First-principles data

- TiSn2S3Se3 (space group P3m1), +2.4% biaxial strain in the (0001) plane: HSEsol (remark: doubtful: the step to a band edge, which was taken from another method's bands, may not hold here) theoretical band gap E_g 0.89 eV
- Mg2Cd2Te3Se (space group C2), -1.5% biaxial strain in the (001) plane: PW91 theoretical band gap E_g 1.57 eV
- Ga3AlP3As (space group Cm), +1.5% biaxial strain in the (001) plane: HSE06@PBE theoretical band gap E_g 1.92 eV
- Sn2HF (space group P-4m2), at 6 GPa: PBEsol theoretical band gap E_g 0.00 eV